formula	symmetry	system	functional	remark	result
Sn2SeTe	Pmn21	-	HSE06	-	theoretical lowest direct bandgap 1.181 eV
NaGaAs	C2/m	-	revM11	-	theoretical band-gap energy 4.21 eV
Hf2Mn4Al3	P-3m1, #164	spins ferromagnetic	r²SCAN	-	average volume per atom 14.3 Å³/atom
MnIr2Zn	P4/mmm, #123	-	PBEsol+SOC	not the ground state; doubtful	net magnetization 0.18 μ_B/atom
Ti4WC4N	R-3m, #166	-	LDA	-	density of states within about 0.2 eV of the Fermi energy 0.346 states/eV per atom
C7H3F2N	P21/m	-	PET-MAD-S 1.6+D3(BJ) (machine-learned potential)	-	G_VRH 4.77 GPa; VRH Young's modulus 12.43 GPa; Hill-averaged Poisson ratio 0.302
RbLi2BiCl6	R-3, #148	-	PBEsol	-	enthalpy of formation -1.58 eV atom⁻¹
Sc3AuGa3Ge2	P-62m, #189	-	LDA	-	average volume per atom 17.2 Å³/atom
Pd3Cu3Sn2	Pmmm, #47	on the lattice of Ni3Cu3Sn2	PET-OMat-S (machine-learned potential)	-	incompressibility 254 GPa
Ag2NiPbO4	P2/m, #10	-	CHGNet 0.3.0 (machine-learned potential)	not the ground state	incompressibility 89 GPa
NpPd2Si2	I4/mmm	-	rMS-RPBEl	doubtful: the average over energy may be far from the value at the Fermi level itself, and can even change the other way	density of states within about 0.4 eV of the Fermi energy 1.563 states/eV per atom
Ag3TlGa2S6	I-4, #82	on the lattice of Ag3TlGa2Se6	HSE06	-	theoretical lowest direct bandgap 1.182 eV
NaRhS2	P-3m1, #164	-	HSE06	-	elastic tensor component C13 39.62 GPa; elastic tensor component C33 104.0 GPa; elastic tensor component C44 29.63 GPa; Hill-averaged Poisson ratio 0.271; longitudinal wave speed cL in a polycrystal 5.412 km/s; transverse acoustic velocity vT in polycrystalline form 3.032 km/s
Ga3Al5PAs7	Pm, #6	on the lattice of In3Al5PAs7	PBEsol	-	direction-averaged hole mass mh (harmonic mean) 0.138 m₀; 50th-percentile optical transition energy 3.798 eV
Rh2Mg3	P-3m1, #164	on the lattice of Rh2In3	LAK	-	density of states within about 0.2 eV of the Fermi energy 0.418 states/eV per atom
UPdAl	P-62m, #189	-	r²SCAN	-	density of states within about 0.2 eV of the Fermi energy 1.090 states/eV per atom; spin polarization around the Fermi energy 45.20 %; largest atomic spin magnetic moment 2.380 μB